First-principles data

- amorphous InGaZnO₄ generated with a cooling rate of 270 K/ps, H atom (of a hydroxyl; nearest O at 0.969 and 2.31 Å; its O has Ga at 1.83 Å (which has 4 O)) at interstitial H (charge -1; as a hydroxyl; nearest metals Ga at 2.3 Å, Ga at 2.8 Å, In at 3.3 Å, In at 3.3 Å and In at 3.6 Å): LAK on r²SCAN geometries (remark: such values missed their lab check, which had only other elements; a learned potential made the glass; metals trap two of the electrons, and in HSE06 such forms are almost never as stable as charge +1) ²H quadrupolar coupling constant (C_Q) 0.297 MHz, asymmetry parameter of the nuclear quadrupole interaction 0.05
- vdW heterojunction of 1L SnS₂ on 1L ZrS₂ with antiparallel AbC-BaC stacking order, stacking listed bottom to top, anions in uppercase, layers strained to a common in-plane lattice constant: DFT-LDA (remark: not checked against measurements) energy difference relative to the AbC AcB stacking configuration 22.20 meV per unit cell, d_int (distance between the layers' facing atomic planes) 2.887 Å, electrostatic potential difference (vacuum above minus vacuum below) -51.4 mV, interlayer shear mode frequency in the rigid-layer approximation 14.6 1/cm, layer-breathing mode (LBM) frequency for rigid layers 36.6 1/cm